Q: What does HSE06 hybrid DFT give for Au substituting for Sc in wolframite-type ScTaO4 (P2/c) (1 in 4)?
A: The substitutional energy is 11.7 eV.

Task: estimate the r2SCAN meta-GGA result for a neutral $\mathrm{Li_{S}}$ center in monoclinic LiSeAsS (Pm) (periodic cell with 48 atoms) (remark: doubtful: a label or description may not fit the structure that was computed).
Answer: mean outward relaxation of the nearest neighbours around the defect -0.275 Å

Q: What does r2SCAN meta-GGA give for Be substituting for Mg (4-fold site) in Mg3BN3 (P4/mmm) (1 in 12)?
A: The lattice parameter along the a axis is 3.058 Å, the c-axis lattice parameter is 7.869 Å, the average distance from the impurity site to the 4 nearest atoms is 1.990 Å and the change in cell volume per atom is -1.157 %.

Q: What does OFR2 give for Zn substituting for Ga (next to 1 Fe and 10 Ga) in MnFeGa12 (Amm2) (1 in 24) (remark: doubtful: the cells may differ in a second way, such as a distortion that only some of them made, so their differences needn't come from the stated change)?
A: The N(E) within ~0.4 eV of E$_{F}$ is 0.335 states/eV per atom.